According to HSE06 hybrid DFT, Ba2YBiO6 (R-3) has a calculated minimum direct band gap of 3.80 eV, a calculated energy gap including spin-orbit interaction of 3.85 eV and a calculated smallest direct gap including spin–orbit coupling (SOC) of 3.85 eV. According to r²SCAN+rVV10, BaAuI6 (P-1) has a mean net atomic charge of Ba from Bader analysis of 1.52 e, a mean net atomic charge of Au from Bader analysis of 0.14 e and a mean net atomic charge of I from Bader analysis of -0.28 e. According to r2SCAN meta-GGA, TbVB4 (Pbam) has a volume per atom of 10.1 A^3/atom. At the r2SCAN meta-GGA level, Ta3Mn7FeAl (P3m1, No. 156) shows a stiffness matrix element C11 of 264 GPa, a stiffness matrix element C12 of 62.0 GPa, a stiffness matrix element C13 of 60.7 GPa, a stiffness matrix element C33 of 309 GPa, a stiffness matrix element C44 of 92.7 GPa and a stiffness matrix element C14 of 2.6 GPa. At the r²SCAN+rVV10 level, ordered Hf0.75Ti0.25S2 (R-3m, No. 166) shows a first-neighbor distance r(Ti–S) of 2.46 angstrom and a first-neighbor distance r(Hf–S) of 2.53 angstrom. At the r²SCAN+rVV10 level, triclinic H3BO3 (P-1, No. 2) shows an average electron effective mass of 0.58 m₀. According to r2SCAN meta-GGA, Au2ZnSb (R-3m, No. 166) has an antimony 5p occupation number per atom of 3.5 and an antimony 5p band centre (filled states only, Fermi level at zero) of -3.52 eV. At the r²SCAN+rVV10 level, Ga2AlSb3 (I-4m2, No. 119) shows a magnitude of the Al quadrupole coupling constant of 0.063 MHz and a maximum aluminum nuclear quadrupole resonance (NQR) frequency of 0.019 MHz. At the r2SCAN meta-GGA level, Y2CoAl3 (R-3m, No. 166) shows a ρλ product along the least favorable axis of 26.7 ×10⁻¹⁶ Ω m². According to r²SCAN+rVV10, C18H14Cl2PdS2 (P-1, No. 2) has a first-neighbor distance r(C–H) of 1.08 angstrom, a distance between nearest carbon atoms of 1.39 angstrom, a first-neighbor distance r(C–S) of 1.77 angstrom, a first-neighbor distance r(Pd–S) of 2.26 angstrom and a first-neighbor distance r(Pd–Cl) of 2.33 angstrom. According to r2SCAN meta-GGA, YIrAl11 (C2/m, No. 12) has an ε″ (interband, 0.5 eV) of 157, an ε″ (interband, 0.75 eV) of 99, an ε″ (interband, 1 eV) of 69, an ε″ (interband, 1.25 eV) of 54, an ε″ (interband, 1.5 eV) of 44 and an ε″ (interband, 2 eV) of 28. At the r2SCAN meta-GGA level, SmF3 (Pnma) shows a stiffness matrix element C11 of 212 GPa, a stiffness matrix element C12 of 95.1 GPa, a stiffness matrix element C13 of 108 GPa, a stiffness matrix element C22 of 243 GPa, a stiffness matrix element C23 of 67.7 GPa and a stiffness matrix element C33 of 166 GPa.